Computed values

bulk solid Mn(CO)5Cl, molecular crystal, space group Pnma, 4 formula units per primitive cell; rev-vdW-DF2; density: 2.029 g/cm³; shortest lattice constant: 5.868 Å; middle lattice constant: 11.240 Å; longest lattice constant: 11.439 Å; lowest optical phonon wavenumber at Γ: 34 cm-1
Pca2_1 ZrO2:Al with 6.25% Al on the cation sublattice and 1.56% compensating plus 1.56% uncompensated V_O on the O sublattice, stress-free, one quasi-random Zr30Al2O62 cell; r²SCAN+rVV10; density: 5.875 g/cm³; effective polar phonon frequency: 288 cm-1